MS-B86bl run on PtNi2 [#63], (0 1 0) surface plane, 11.0 Å film finished: magnetic moment = 0.68 μ_B/atom
DFT-PBEsol run on MnFe [#166], (11-20) surface plane, 6.1 Å film (remark: doubtful: the cells may be in different spin or electronic states, so their differences needn't come from the stated change) finished: magnetic moment = 0.90 μ_B/atom
DFT-PBEsol run on MnPd4Al5 [#123], (1 1 0) surface plane, 8.5 Å film finished: magnetic moment = 0.28 μ_B/atom
hybrid DFT (HSE06) run on Sr2Ag2NiO2Se2 [#139], (1 0 0) surface plane, 5.9 Å film finished: magnetic moment = 0.22 μ_B/atom
OFR2 run on VAu3 [Pm-3m] finished: magnetic moment = 0.86 μ_B/atom
r2SCAN+rVV10 run on Y2Co2In [#15] finished: magnetic moment = 0.24 μ_B/atom
DFT-PBEsol run on ErZn, (110)-oriented slab, about 7 Å thick, with Y for the outermost Er finished: magnetic moment = 0.46 μ_B/atom
DFT-PBEsol run on Fe5Rh, (100) film, about 13 Å thick finished: magnetic moment = 2.34 μ_B/atom